PBE predicts that the (11-20) surface of InBAsBi (R3m) (8.3 Å film) has an E<sub>surf</sub> of 0.3 J/m2.
r2SCAN predicts that a Pb<sub>2</sub>SnSe<sub>2</sub>Te(110) slab (I4/mmm) (d<sub>slab</sub> = 12.2 Å) (remark: doubtful: it includes the strain energy of another functional's geometry) has an E<sub>surf</sub> of 0.2 J/m2.
PET-OMAD-S (machine-learned potential) predicts that a wurtzite aluminum phosphide(10-10) slab (d<sub>slab</sub> = 6.7 Å) has an E<sub>surf</sub> of 0.9 J/m2.
PBEsol gives the (010) surface of Al2GeSiO7 (Cm) (11.8 Å film) an E<sub>surf</sub> of 1.7 J/m2.
MEAM (force field) predicts that the (110) surface of MnFe (P4/mmm) (10.3 Å film) has an E<sub>surf</sub> of 1.9 J/m2.
EAM (force field) predicts that a TiMo(010) slab (Cmme) (d<sub>slab</sub> = 4.5 Å) has an E<sub>surf</sub> of 1.8 J/m2.
AM05 predicts that a Ba<sub>2</sub>LaNbO<sub>6</sub>(010) slab (C2/m) (d<sub>slab</sub> = 12.3 Å) (remark: doubtful: it includes the strain energy of another functional's geometry) has an E<sub>surf</sub> of 1.0 J/m2.
LDA gives the (100) surface of ramsdellite MnO2 (Pnma) (18.1 Å film) (remark: not the ground state) an E<sub>surf</sub> of 1.4 J/m2.
PBEsol gives the (001) surface of galena (lead(II) sulfide) (d<sub>slab</sub> = 8.9 Å) an E<sub>surf</sub> of 0.3 J/m2.
PET-OMAD-S+D3(BJ) (machine-learned potential) gives the (11-20) surface of In2PAs (R3m) (10.6 Å film) an E<sub>surf</sub> of 0.9 J/m2.
PBEsol gives a ScAlN<sub>2</sub>(10-10) slab (R-3m) (d<sub>slab</sub> = 5.3 Å) (remark: doubtful: it includes the strain energy of another functional's geometry) an E<sub>surf</sub> of 3.3 J/m2.
PBE gives an YAuGe(11-20) slab (P6<sub>3</sub>mc) (d<sub>slab</sub> = 4.5 Å) an E<sub>surf</sub> of 1.1 J/m2.
PBE predicts that a Na<sub>2</sub>SeO(110) slab (P4/mmm) (d<sub>slab</sub> = 8.2 Å) has an E<sub>surf</sub> of 0.4 J/m2.
PBEsol predicts that the (11-20) surface of AlBNP (P3m1) (7.9 Å film) (remark: doubtful: it includes the strain energy of another functional's geometry) has an E<sub>surf</sub> of 1.4 J/m2.
EAM (force field) predicts that a CoAg<sub>2</sub>Cu(010) slab (C2/m) (d<sub>slab</sub> = 6.7 Å) has an E<sub>surf</sub> of 1.3 J/m2.
PBE predicts that a MnCo(11-20) slab (P-6m2) (d<sub>slab</sub> = 6.1 Å) (remark: doubtful: it includes the strain energy of another functional's geometry) has an E<sub>surf</sub> of 3.4 J/m2.
SevenNet-0 (machine-learned potential) predicts that a PtCuAl(010) slab (Ima2) (d<sub>slab</sub> = 13.1 Å) has an E<sub>surf</sub> of 1.1 J/m2.
PBEsol+D3 predicts that a BaNCSCl(010) slab (P2<sub>1</sub>/m) (d<sub>slab</sub> = 7.0 Å) (remark: doubtful: it includes the strain energy of another functional's geometry) has an E<sub>surf</sub> of 0.4 J/m2.
PET-MAD-S 1.6 (machine-learned potential) predicts that a Ga<sub>2</sub>AlNP<sub>2</sub>(100) slab (Imm2) (d<sub>slab</sub> = 5.5 Å) has an E<sub>surf</sub> of 1.1 J/m2.
LDA gives the (100) surface of cesium lead bromide (CsPbBr<sub>3</sub>) (I4/mcm) (d<sub>slab</sub> = 4.2 Å) (remark: doubtful: it includes the strain energy of another functional's geometry) an E<sub>surf</sub> of 0.3 J/m2.
PBE predicts that the (010) surface of iron tetraboride (FeB<sub>4</sub>) (Pnnm) (d<sub>slab</sub> = 7.9 Å) (remark: doubtful: it includes the strain energy of another functional's geometry) has an E<sub>surf</sub> of 3.5 J/m2.
LDA gives the (001) surface of alpha-cristobalite SiO2 (P41212) (5.3 Å film) (remark: doubtful: it includes the strain energy of another functional's geometry) an E<sub>surf</sub> of 2.2 J/m2. Experiment gives SiO2 (phase not stated) a mean surface energy of 0.3 J/m².
PBEsol predicts that an alpha-diniobium carbide(100) slab (Pnma) (d<sub>slab</sub> = 5.4 Å) has an E<sub>surf</sub> of 3.4 J/m2.
PBEsol predicts that a cubic strontium fluoride(111) slab (d<sub>slab</sub> = 6.6 Å) has an E<sub>surf</sub> of 0.4 J/m2. In experiments on it, the surface energy is 0.42 J/m² (single crystal, (111) face, cleavage).